First-principles data

Crystal & System & Method & Remark & Segregation energy from its most stable site in bulk NiAl (negative if bound) [eV] \\
\hline
asymmetric 52.2° Σ75 (3 $\bar{4}$ 0)/(2 $\bar{1}$1 10) grain boundary of CsCl-type NiAl with interstitial oxygen & number 1 of 141 candidate sites, most stable first, ranked by a machine-learned force field, solute areal density 0.81 nm⁻² & GGA-PBEsol & not checked against measurements; may depend on the cell's size & -1.95 \\